D019 WIr3 (space group P63/mmc), (10-11) slab, film thickness 9.7 Å by DFT-r2SCAN → work function 4.90 eV